* Cd3HgZn3Te7 in No. 160, vanadium on the zinc site (site 1 of 3), 1-in-9 replacement: DFT (LDA) (remark: doubtful: it includes the strain energy of another functional's geometry) substitution energy 1.60 eV